DFT results

Crystal; Theory; dNN(Os) at the step foot [Å]; Bader net atomic charge at the bottom of the step [e]; Unsigned Hirshfeld atomic spin moment at the foot of the step [μB]
a single Sn adatom at an A step (with a square microfacet) of Os(0001); r2SCAN+rVV10; 2.82; 0.42; 0.00